Calculated properties

| crystal | space group | theory | energy of mixing from InGaP2 and InGaAs2 in the I-42d structure [meV/atom] |
|---|---|---|---|
| In2Ga2AsP3 | C2 | r2SCAN+D3(BJ) | 3.175 |